Calculated properties

formula & symmetry & method & remark & orientationally averaged effective hole mass (harmonic average) [mₑ] \\
\hline
orthorhombic Pb4ZnSSe4 & Imm2 & DFT (r2SCAN) & doubtful & 0.199 \\